Calculated properties

When Gd on Zn's site in MgZn3Se4 in P-43m (an ordered alloy) is calculated with DD-RSH-CAM (remark: this method missed its lab check), the q_max (stable charge states) is 1 e and the lowest stable defect charge state is 0.00 e.
When a Ni substitutional on Zn in zinc-blende ZnS is calculated with DD-RSH-CAM (remark: this method missed its lab check), the q_max (stable charge states) is 0.00 e and the lowest stable defect charge state is -1 e.